Co1 O4 Rb1 Sr2 in Cmcm | r²SCAN+U | distance to the next valence band of its spin: 0.00 eV
F6 Mn1 Sn1 in Fm-3m | r²SCAN+U | distance to the next valence band of its spin: 0.39 eV
Zn2PaBr8 in C2/m | r²SCAN+rVV10 | distance to the next valence band of its spin: 2.14 eV | distance to the valence top of the other spin: 2.15 eV
TlOsO3 in R-3 | r²SCAN+rVV10 | distance to the next valence band of its spin: 0.37 eV
Co1 Cs6 O5 Zn1 in Cm | r²SCAN+U+rVV10 | distance to the next valence band of its spin: 0.38 eV | distance to the valence top of the other spin: 0.20 eV
MgGeIrO6 in P-31c | DFT-r2SCAN | distance to the next valence band of its spin: 0.00 eV
Ba2 H1 O6 Ru1 in Cm | DFT-r2SCAN | distance to the next valence band of its spin: 0.84 eV
CoGaV3Se8 in R3m | DFT-r2SCAN | distance to the next valence band of its spin: 0.00 eV
C12H32Br2NiO4S6 in P-1 | r²SCAN+rVV10 | distance to the next valence band of its spin: 0.06 eV
Cu1 In1 Pu1 S3 in Cmcm | DFT-r2SCAN | distance to the next valence band of its spin: 0.02 eV
SrAl3CmO7 in Cmm2 | DFT-r2SCAN | distance to the next valence band of its spin: 0.01 eV
Cu1 Lu2 O14 S2 Te2 in P-1 | DFT-r2SCAN | distance to the next valence band of its spin: 0.27 eV
F6 Mg1 Mn1 in P-31c | r²SCAN+U | distance to the next valence band of its spin: 0.00 eV
F6 Li1 Mn1 V1 in P321 | r²SCAN+U | distance to the next valence band of its spin: 0.00 eV | distance to the valence top of the other spin: 0.42 eV
Cu2 K6 O5 in C2/m | DFT-r2SCAN | distance to the next valence band of its spin: 0.00 eV
Na3Sc3RhO8 in R-3m | DFT-r2SCAN | distance to the next valence band of its spin: 0.00 eV
Pd3 Sb4 U3 in I-43d | DFT-r2SCAN | distance to the next valence band of its spin: 0.00 eV
As2 Ni1 Rb4 in R-3m | r²SCAN+rVV10 | distance to the next valence band of its spin: 0.05 eV
Cr1 O6 P2 in C2/c | r²SCAN+U | distance to the next valence band of its spin: 1.19 eV
O45 S8 Ta8 in R-3 | DFT-r2SCAN | distance to the next valence band of its spin: 2.62 eV | distance to the valence top of the other spin: 1.35 eV
tetragonal La2CoO4 in I4/mmm | r²SCAN+U | distance to the next valence band of its spin: 0.33 eV
O6 Ta1 V2 in P1 | r²SCAN+U | distance to the next valence band of its spin: 0.01 eV
Cl2 F1 K1 Pd1 in P4/mmm | DFT-r2SCAN | distance to the next valence band of its spin: 0.00 eV
Mo1 O3 Sr1 in P-1 | r²SCAN+U | distance to the next valence band of its spin: 0.01 eV